Simulation summary

- interstitial Mo in amorphous BN with sp²-hybridized bonding, averaged over the lowest-energy site in each cell: PBEsol on r2SCAN geometries (remark: not checked against measurements; the glass is a bond-switching model; this method may prefer other sites) E(+/2+) - E_VBM 0.35 eV
- diamond-cubic germanium (Fd-3m), S–vacancy pair (S_Ge–V_Ge), net magnetization 1 μB (q = -1), 0 μB (q = -2): HSE (remark: less sure for a partly filled level; depends on the cell's size) E(2-/-) - E_VBM 0.45 eV, E_CBM - E(2-/-) 0.34 eV